Simulation summary

(010) V2TaMoC4 surface (C2/m), 4.5 Å thick film
functional: DFT (PBEsol)
work function: 4.40 eV

In2S2Se (C2)
functional: DFT (PBE)
incompressibility: 67 GPa

TaNb2N3 (Amm2)
functional: DFT (r2SCAN)
lattice constant a: 2.881 Å
cell parameter along the b axis: 2.949 Å
lattice parameter c: 15.32 Å
density: 10.43 g cm⁻³
⟨d_NN⟩: 2.222 Å
mean interatomic distance between tantalum and its 6 nearest neighbouring atoms: 2.220 Å

Ru3CoNi4 (P2/m), Pt-on-Ni substitution (Pt_Ni) (next to 4 Ni and 8 Ru), 1 in every 16 substituted
functional: DFT (PBEsol)
lattice constant a: 4.460 Å
cell parameter along the b axis: 2.536 Å
lattice parameter c: 8.442 Å
average bond length at the dopant site (12 nearest neighbors): 2.605 Å
ΔV_atom/V_atom: 1.515 %